IrAg2CuAl4 [P3m1], -1.6% uniaxial strain along [11-20] by PET-MAD-S 1.6 (machine-learned potential) -> cell volume per atom 15.6 Å³ per atom
BaCuZn$_{3}$ [I4mm, No. 107], lattice fixed to that of BaPtZn$_{3}$ by r2SCAN -> calculated band gap 0.00 eV
HfZr2S6 [C2/m] by WC (remark: doubtful: it includes the strain energy of another functional's geometry) -> ΔE$_{mix}$ vs. C2/m ZrS$_{2}$ and C2/m HfS$_{2}$ -0.392 meV per atom
Zn$_{2}$TiGeO$_{6}$ [R3, No. 146] by HSE06 -> calculated smallest valence-to-conduction band gap at the same k-point 4.777 eV
MgZnS2 [I-42d], at 2 GPa by r2SCAN -> ΔV/V -2.719 %
ScAg$_{2}$In$_{4}$ [P4/mmm, No. 123] by HSE06 -> heat of formation -0.23 eV atom⁻¹
Sc$_{2}$S$_{3}$ (discandium trisulfide) [R$\bar{3}$c, No. 167] by TPSSh -> calculated smallest valence-to-conduction band gap at the same k-point 2.535 eV; vs experiment: Sc2S3 (Fddd): band gap = 2.8 eV
RbAcS$_{2}$ [P6$_{3}$/mmc, No. 194] by r2SCAN -> CBM effective mass 0.65 m0
stannite-type CuMn2InSe4 [I-42m] by r2SCAN+rVV10 -> calculated band gap 1.20 eV
AlB$_{5}$P$_{5}$As [Pm, No. 6], uniaxially strained by -1% along [010] by GFN1-xTB (tight binding) -> cell volume per atom 13.5 Å³ per atom
RbAg$_{3}$Te$_{2}$ [P$\bar{3}$m1, No. 164], (0001)-plane biaxial strain: -0.8% by r2SCAN -> lowest ω$_{opt}$(Γ) (< 0 if imaginary) 31.35 cm-1, mean high-frequency relative permittivity 5.146, direction-averaged n(0) 2.269, extraordinary minus ordinary refractive index -0.145
Au2ZnSiSe2Te2 [C2] by PBEsol (remark: doubtful) -> calculated smallest valence-to-conduction band gap at the same k-point 1.323 eV
Sr2Li2SiGe [P4mm] by MACE-MPA-0 (machine-learned potential) -> K$_{0}$ 26 GPa
Sr$_{2}$Al$_{3}$Ga$_{5}$S$_{14}$ [P1, No. 1] by CAM-B3LYP -> calculated band gap 6.04 eV
In$_{4}$Ga$_{3}$P$_{3}$As$_{4}$ [R3m, No. 160], uniaxially strained by -1.5% along [0001] by r2SCAN -> strain energy per atom 2.138 meV per atom, applied uniaxial stress (σ > 0 for tension) -1.832 GPa
MgCN$_{2}$ (magnesium carbodiimide) [Pnma, No. 62], under an applied pressure of 1.5 GPa by PET-OMat-S (machine-learned potential) -> cell volume per atom 10.7 Å³ per atom
Y$_{2}$Zr$_{4}$Pt$_{5}$Rh [I4/mmm, No. 139] by PBEsol -> K$_{0}$ 140 GPa
Mg$_{3}$ZnTe$_{4}$ [Cm, No. 8] by HSE06 -> heat of formation -0.92 eV atom⁻¹
Ga$_{2}$BiAsO$_{8}$ [Cmmm, No. 65] by r2SCAN+D4 -> cell volume per atom 10.5 Å³ per atom
Ba$_{2}$Ca$_{4}$HfO$_{8}$ [I4/mmm, No. 139] by HSE06 -> heat of formation -2.90 eV atom⁻¹
β-tellurium(VI) oxide, under an applied pressure of 6 GPa by HSE06 -> calculated smallest valence-to-conduction band gap at the same k-point 3.279 eV
CdTe (cadmium(II) telluride), sheared by +3% between the [001] and [110] axes by HSE06 -> calculated band gap 1.42 eV; vs experiment: unstrained CdTe (F-43m): band gap = 1.5 eV (bulk)
TaNbGe [Fmmm, No. 69] by PBEsol -> average DOS within approximately ±0.2 eV of the Fermi level 0.635 states/eV per atom, isotropically averaged Drude plasma energy 3.284 eV, orientation-averaged ρλ product 16.48 10⁻¹⁶ Ω m²
Na$_{2}$Ge$_{2}$O$_{5}$ (sodium digermanate) [C2/m, No. 12] by r2SCAN+D3(BJ)-ATM -> CBM effective mass 0.35 m0